| formula | case | theory | remark | result |
|---|---|---|---|---|
| In-Ga-O in the amorphous phase (In:Ga at. ratio 1:5) | Ga atom (with a share of the trapped electrons; neighbours O at 1.86, 1.88 and 1.91 Å; nearest metal Ga at 2.38 Å; 1.92 Å from the defect) at an O vacancy holding one H (charge -1; as H on metal; the missing O was bonded to 3 Ga; nearest metals Ga at 1.4 Å, Ga at 1.9 Å, Ga at 2.0 Å, Ga at 3.2 Å and Ga at 3.5 Å) | LAK on r2SCAN geometries | such values missed their lab check; a learned potential made the glass; metals trap two of the electrons, and in HSE06 such forms are almost never as stable as charge +1 | ⁷¹Ga quadrupolar coupling constant C_Q -30.9 MHz; ηQ 0.48 |
| In-Ga-O in the amorphous phase (In:Ga at. ratio 1:2) | Ga atom (bonded to 5 O; 3.76 Å from the defect) at an O vacancy with one H 3.6 Å away (charge -1; as H on metal; the missing O was bonded to 1 In and 2 Ga; the metals nearest to the vacant site are In at 1.5 Å, Ga at 1.7 Å, In at 2.5 Å, Ga at 3.0 Å and Ga at 3.3 Å) | HSE06 on r2SCAN geometries | such values missed their lab check; a learned potential made the glass; metals trap two of the electrons, and in HSE06 such forms are almost never as stable as charge +1; the sign means little, as η is near 1 | ⁷¹Ga quadrupolar coupling constant C_Q -12.5 MHz |
| Ga₂O₃ in the amorphous phase | Ga atom (bonded to 4 O at 1.87 to 1.93 Å), quenched sample no. 6, free of defects | LAK on r2SCAN geometries | such values missed their lab check; a learned potential made the glass | ⁷¹Ga quadrupolar coupling constant C_Q -21.9 MHz |
| Ga-Zn-O in the amorphous phase (Ga:Zn at. ratio 5:1) | Ga atom (bonded to 5 O; 3.98 Å from the defect) at interstitial H (charge -1; as a hydroxyl; nearest metals Zn at 2.3 Å, Ga at 2.3 Å, Ga at 2.4 Å, Ga at 2.7 Å and Ga at 3.0 Å) | HSE06 on r2SCAN geometries | such values missed their lab check; a learned potential made the glass; metals trap two of the electrons; includes a lasting rearrangement of the glass | ⁷¹Ga quadrupolar coupling constant C_Q 9.5 MHz |
| amorphous phase of In-Ga-Zn-O with 1:4:1 cation stoichiometry | Ga atom (with a share of the trapped electrons; neighbours O at 1.88, 1.89 and 1.97 Å; nearest metal Zn at 2.33 Å; 3.94 Å from the defect) at interstitial H (charge -1; as a hydroxyl; nearest metals Zn at 2.4 Å, Ga at 2.5 Å, Zn at 2.6 Å, Ga at 2.6 Å and In at 3.1 Å) | LAK on r2SCAN geometries | such values missed their lab check; a learned potential made the glass; metals trap two of the electrons, and in HSE06 such forms are almost never as stable as charge +1; includes a lasting rearrangement of the glass | ⁷¹Ga quadrupolar coupling constant C_Q -30.9 MHz; ηQ 0.37 |
| amorphous phase of In-Ga-Zn-O with 3:2:1 cation stoichiometry | Ga atom (with a share of the trapped electrons; neighbours O at 1.89, 1.90 and 1.90 Å; nearest metal Zn at 2.65 Å; 2.68 Å from the defect) at interstitial H (charge -1; as a hydroxyl; nearest metals In at 2.6 Å, In at 2.6 Å, Ga at 2.7 Å, In at 2.7 Å and Ga at 3.0 Å) | r²SCAN | such values missed their lab check; a learned potential made the glass; it may ionize in a larger cell; metals trap two of the electrons, and in HSE06 such forms are almost never as stable as charge +1 | ⁷¹Ga quadrupolar coupling constant C_Q -8.6 MHz; ηQ 0.10 |
| amorphous phase of In-Ga-Zn-O with 1:2:1 cation stoichiometry | Ga atom (bonded to 4 O at 1.82 to 1.90 Å) (the higher in coupling of 2 such), quenched sample no. 6, free of defects | r2SCAN with semicore states | such values missed their lab check; a learned potential made the glass | ⁷¹Ga quadrupolar coupling constant C_Q 17.7 MHz |
| amorphous phase of In-Ga-Zn-O with 2:3:1 cation stoichiometry | Ga atom (bonded to 4 O at 1.83 to 1.88 Å) (the 4th highest in coupling of 5 such), quenched sample no. 3, free of defects | r2SCAN with semicore states | such values missed their lab check; a learned potential made the glass | ⁷¹Ga quadrupolar coupling constant C_Q 13.0 MHz |
| Ga-Zn-O in the amorphous phase (Ga:Zn at. ratio 2:1) | Ga atom (bonded to 4 O; 2.94 Å from the defect) at interstitial H (charge -1; as a hydroxyl; nearest metals Zn at 2.3 Å, Ga at 2.4 Å, Zn at 2.9 Å, Ga at 2.9 Å and Ga at 3.1 Å) | LAK on r2SCAN geometries | such values missed their lab check; a learned potential made the glass; metals trap two of the electrons; includes a lasting rearrangement of the glass | ⁷¹Ga quadrupolar coupling constant C_Q 13.7 MHz |
| Ga-Zn-O in the amorphous phase (Ga:Zn at. ratio 1:5) | Ga atom (bonded to 4 O; 3.57 Å from the defect) at an O vacancy (charge +2; the missing O was bonded to 4 Zn; nearest metals Zn at 2.0 Å, Zn at 2.2 Å, Zn at 2.6 Å, Zn at 2.9 Å and Zn at 3.3 Å) | HSE06 on r2SCAN geometries | such values missed their lab check; a learned potential made the glass | ⁷¹Ga quadrupolar coupling constant C_Q 15.5 MHz |
| In-Ga-O in the amorphous phase (In:Ga at. ratio 2:1) | Ga atom (bonded to 5 O; 3.89 Å from the defect) at an O vacancy holding one H (charge -1; as H on metal; the missing O was bonded to 4 In; nearest metals In at 2.1 Å, In at 2.2 Å, In at 2.3 Å, In at 2.4 Å and Ga at 2.7 Å) | HSE06 on r2SCAN geometries | such values missed their lab check; a learned potential made the glass; it may ionize in a larger cell; metals trap two of the electrons, and in HSE06 such forms are almost never as stable as charge +1 | ⁷¹Ga quadrupolar coupling constant C_Q -11.2 MHz |
| amorphous phase of In-Ga-Zn-O with 1:3:2 cation stoichiometry | Ga atom (bonded to 4 O; 2.78 Å from the defect) at an O vacancy (charge +2; the missing O was bonded to 2 In and 1 Ga; nearest metals In at 2.2 Å, Ga at 2.8 Å, In at 3.0 Å, Zn at 3.2 Å and Ga at 3.3 Å) | HSE06 on r2SCAN geometries | such values missed their lab check; a learned potential made the glass | ⁷¹Ga quadrupolar coupling constant C_Q 27.0 MHz |
| Ga-Zn-O in the amorphous phase (Ga:Zn at. ratio 1:2) | Ga atom (bonded to 4 O; 3.92 Å from the defect) at an O vacancy holding one H (charge +1; as H on metal; the missing O was bonded to 1 Ga and 2 Zn; nearest metals Ga at 1.7 Å, Zn at 1.9 Å, Zn at 3.3 Å, Zn at 3.3 Å and Ga at 3.3 Å) | HSE06 on r2SCAN geometries | such values missed their lab check; a learned potential made the glass | ⁷¹Ga quadrupolar coupling constant C_Q -11.4 MHz |
| Ga-Zn-O in the amorphous phase (Ga:Zn at. ratio 1:1) | Ga atom (bonded to 4 O at 1.82 to 1.86 Å), quenched sample no. 4, free of defects | r2SCAN with semicore states | such values missed their lab check; a learned potential made the glass; the sign means little, as η is near 1 | ⁷¹Ga quadrupolar coupling constant C_Q 11.3 MHz |
| In-Ga-O in the amorphous phase (In:Ga at. ratio 1:1) | Ga atom (bonded to 5 O; 2.51 Å from the defect) at interstitial H (charge +1; as a hydroxyl; nearest metals Ga at 2.4 Å, Ga at 2.5 Å, Ga at 2.5 Å, Ga at 2.6 Å and In at 3.2 Å) | HSE06 on r2SCAN geometries | such values missed their lab check; a learned potential made the glass | ⁷¹Ga quadrupolar coupling constant C_Q -28.2 MHz |
| InGaZnO₄ in the amorphous phase | Ga atom (bonded to 5 O; 3.89 Å from the defect) at an O vacancy with one H 2.7 Å away (charge -1; as H on metal; the missing O was bonded to 1 In and 3 Zn; the metals nearest to the vacant site are In at 1.4 Å, Zn at 2.2 Å, Zn at 2.4 Å, Zn at 3.0 Å and In at 3.2 Å) | HSE06 on r2SCAN geometries | such values missed their lab check; a learned potential made the glass; metals trap two of the electrons, and in HSE06 such forms are almost never as stable as charge +1; includes a lasting rearrangement of the glass | ⁷¹Ga quadrupolar coupling constant C_Q 10.1 MHz |